Calculated properties

At the DFT-HSE06 level, monoclinic Mo3ZrC2N2 [C2/m, monoclinic] shows a theoretical band gap of 0.00 eV.

According to DFT-HSE06, Ba2SiSe4 [P21/m] has a theoretical band gap of 3.31 eV.

According to DFT-r2SCAN, hexagonal InFe3(0001) surface [P6_3/mmc, hexagonal] (8.4 Å thick film) has a theoretical band gap of 0.00 eV.

According to DFT-HSE06, Tl2PbI4 [C2/m] has a theoretical band gap of 2.70 eV.

At the DFT-HSE06 level, orthorhombic CuCaP2 [Cmcm, orthorhombic] shows a theoretical band gap of 0.00 eV.

At the DFT-HSE06 level, Au5Zn4Ge [P4/mmm] shows a theoretical band gap of 0.00 eV.

At the TASK level, tetragonal NaCsPo(100) surface [P4/nmm, tetragonal] (10.7 Å thick film) (remark: doubtful: the result may have an error that comes from the set-up or the analysis) shows a theoretical band gap of 3.22 eV.

At the HISS level, a film, in (100) orientation, of MnYSiN (slab thickness of about 7 Å, surface indexed in the ordered cell) shows a theoretical band gap of 0.00 eV.